At the HSE06, with a core hole level, Na₄Au₃Al in No. 140 (element: Al) shows a difference between the highest and lowest site-resolved aluminum 2p3/2 binding energies in HSE06 of 0.00 eV.